Calculated properties

crystal, system, theory, remark, result
amorphous SiO2 surface with an OH density of 4.1 nm⁻², "reaction O-H* + O-Si(SiCl3)Cl2* → (O)2Si(SiCl3)Cl* + HCl (later ligand exchange; following O-H* + Si2Cl6 → O-Si(SiCl3)Cl2* + HCl; the grafted Si is bonded to one O of the surface; SiCl3 = trichlorosilyl), surface supercell of 1.45 nm²", HSE06-D3(BJ)//r2SCAN+rVV10, not checked against measurements; one patch of a glass that a learned potential made, reaction energy to the separated products at the best site found 0.97 eV
reaction WBr2* + H* → WBr* + HBr* on Si-terminated tetragonal WSi2(112), -, rev-vdW-DF2, this method puts whole depositions too far uphill, reaction energy with each species adsorbed separately 1.59 eV
Cl-covered Si(001)-2×1, "reaction H2(g) + Cl* → H* + HCl(g) (exchange with a surface group; the two bonds swap partners) at a surface Ge atom next to Si, 2.36 nm² cell", HSE06-D3(BJ)//r2SCAN+rVV10 with a CCSD(T) cluster correction, not checked against measurements; other bonds change too, "E_rxn (separated products vs. separated reactants) 0.48 eV; E(adsorbed products) − E(separated reactants), before desorption 0.32 eV; desorption energy of the gas-phase product 0.16 eV"
dissociation of adsorbed CH2C(O)CHC(CH2)O into adsorbed CH2C(O)CHC(CH)O and H on I-precovered Rh(111) (3.0 I atoms per nm²), A = 1.01 nm², RPBE//rev-vdW-DF2, not checked against measurements, reaction energy with each species adsorbed separately 0.17 eV
reaction Ir(CH2CHCHCH2)(Cp)* + O* → Ir(CH2CHCCH2)(Cp)* + OH* on Ir(211), -, RPBE//rev-vdW-DF2, this method puts whole depositions too far uphill, reaction energy with each species adsorbed separately -1.12 eV
CC(O)CO* dissociation into CCO* and CO* on Mo(111), -, optB88-vdW//rev-vdW-DF2, not checked against measurements, reaction energy with each species adsorbed separately -0.62 eV
surface step TaF5* + SiI3* → TaF4* + SiFI3* on the silicon-terminated (10-12) face of TaSi2, -, r2SCAN+rVV10//rev-vdW-DF2, this method puts whole depositions too far uphill, reaction energy with each species adsorbed separately 0.44 eV
breakdown of COH already adsorbed on Co/Si-terminated CoSi2(110) into OH* and adsorbed C, -, rev-vdW-DF2, not checked against measurements, reaction energy with each species adsorbed separately -0.84 eV
reaction of adsorbed C6H6 with adsorbed O to form adsorbed cyclic CCHCHCHCHCH and adsorbed OH on Ru(10-15), -, r2SCAN+rVV10//rev-vdW-DF2, not checked against measurements, reaction energy with each species adsorbed separately 0.04 eV
"hydroxylated m-HfO2(-111) (2.3 terminal OH nm⁻², 2.3 bridging OH nm⁻²)", "reaction O-H* + SiMe3(NMe2) → O-SiMe3* + HNMe2 (first ligand exchange), surface supercell of 1.31 nm²", rev-vdW-DF2//r2SCAN+rVV10, not checked against measurements; other bonds change too, "E_rxn (separated products vs. separated reactants) -0.95 eV; E(adsorbed products) − E(separated reactants), before desorption -1.24 eV; desorption energy of the gas-phase product 0.29 eV"
dissociation of adsorbed CH3C into CH2C* and H* on Al-terminated RuAl(100), -, RPBE//rev-vdW-DF2, not checked against measurements, reaction energy with each species adsorbed separately 0.19 eV
"bare Si(100), with buckled dimers (p(2×2))", "etch step (*Si)2(*SiCl)SiCl → the surface without it + SiCl2(g) (SiCl2 leaving, with its neighbour's Cl; once the site has reacted with 1 Cl2), 1.18 nm² cell", r2SCAN+rVV10, this method missed its lab check on desorption; for the first to leave a perfect terrace, reaction energy including product desorption 5.37 eV; desorption energy of the volatile product 2.74 eV